First-principles data

crystal	space group	measured	method	result
ordered AlSb0.125As0.875	F-43m	-	r²SCAN+rVV10	density 3.81 g/cm³; energy above competing phases 20 meV/atom; cohesive energy 3.93 eV/atom
AsIn8O28Si7	Cm	-	B3LYP	density 4.93 g/cm³; energy above competing phases 48 meV/atom
Ho5CoBi2	Pnma	-	r²SCAN+rVV10	density 10.26 g/cm³; energy above competing phases -22 meV/atom; states at Fermi level 0.60 per eV per atom
Br6Ca2Sn	R-3m	-	r²SCAN+rVV10	density 3.83 g/cm³; energy above competing phases 19 meV/atom; cohesive energy 3.66 eV/atom
V2Rh5Si	Pbam	-	DFT-r2SCAN	density 10.03 g/cm³; cohesive energy 5.73 eV/atom; states at Fermi level 0.75 per eV per atom
YB6	Pm-3m	density = 3.64 g/cm³ (CaB6 type, prepared by boron carbide method)	DFT-r2SCAN	density 3.73 g/cm³; energy above competing phases 13 meV/atom; cohesive energy 6.36 eV/atom; states at Fermi level 0.11 per eV per atom
MgSc2Si2O8	P21/c	-	DFT-r2SCAN	density 3.25 g/cm³; energy above competing phases 29 meV/atom; cohesive energy 6.57 eV/atom
post-perovskite CaO3Rh	-	-	DFT-r2SCAN	density 5.72 g/cm³; energy above competing phases -24 meV/atom; cohesive energy 5.13 eV/atom; states at Fermi level 0.29 per eV per atom